First-principles data

- the gas-phase insertion SiH3N(CH3)2 + SiH2 → CH3N(CH3)SiH2SiH3: PBE0-D3(BJ)//ωB97X-D3(BJ) enthalpy of reaction at 298 K -243.8 kJ/mol
- a-InGaZnO (In:Ga:Zn = 3:1:2), O atom (bonded to 3 In and 1 Zn at 2.01 to 2.28 Å), melt-quench model no. 4, without defects: r2SCAN with semicore states (remark: such values missed their lab check; a learned potential made the glass) electric quadrupole coupling constant C_Q of the O-17 nucleus -2.80 MHz